[r²SCAN] B4AsP3 in P-43m: Tr(κL)/3 at room temperature = 344.0 W/m-K, average κL at room temperature (isotopically pure) = 364.4 W/m-K
[PET-OMAD-S (machine-learned potential)] ordered Ga0.875Al0.125P in R3m, rhombohedral: Tr(κL)/3 at room temperature = 49.41 W/m-K, phonon thermal conductivity κph in the plane normal to c at room temperature = 55.77 W/m-K, c-axis lattice thermal conductivity at room temperature = 36.70 W/m-K, average κL at room temperature (isotopically pure) = 52.06 W/m-K
[PET-OMat-S (machine-learned potential)] O3SiZn ilmenite: Tr(κL)/3 at room temperature = 9.272 W/m-K, phonon thermal conductivity κph in the plane normal to c at room temperature = 10.63 W/m-K, c-axis lattice thermal conductivity at room temperature = 6.546 W/m-K, average κL at room temperature (isotopically pure) = 9.473 W/m-K
[r²SCAN] ordered Mg0.6Zn0.4O in I4/mmm, tetragonal, shear strain of +5.4% between the [001] and [100] directions: Tr(κL)/3 at room temperature = 12.65 W/m-K, phonon thermal conductivity κph in the plane normal to c at room temperature = 13.99 W/m-K, average κL at room temperature (isotopically pure) = 12.91 W/m-K
[r²SCAN] KNa2AsO4 in I-42m: Tr(κL)/3 at room temperature = 2.418 W/m-K, phonon thermal conductivity κph in the plane normal to c at room temperature = 2.820 W/m-K, c-axis lattice thermal conductivity at room temperature = 1.615 W/m-K, average κL at room temperature (isotopically pure) = 2.420 W/m-K
[GGA-PBEsol] Cd2HgMg3Se6 in P3m1, trigonal (remark: doubtful): Tr(κL)/3 at room temperature = 2.695 W/m-K, phonon thermal conductivity κph in the plane normal to c at room temperature = 3.387 W/m-K, c-axis lattice thermal conductivity at room temperature = 1.309 W/m-K, average κL at room temperature (isotopically pure) = 2.775 W/m-K
[PET-OMAD-S (machine-learned potential)] ordered GaP0.25Sb0.75 in Amm2, orthorhombic: Tr(κL)/3 at room temperature = 13.59 W/m-K, average κL at room temperature (isotopically pure) = 13.82 W/m-K
[PET-OMAD-S (machine-learned potential)] InP: Tr(κL)/3 at room temperature = 60.96 W/m-K, average κL at room temperature (isotopically pure) = 61.58 W/m-K [measured: thermal conductivity 68 W/(m K) (zincblende, 298 K)]